Computed values

formula; space group; theory; volume per atom [Å3/atom]
Cu3O2; Cmmm; r2SCAN+U; 16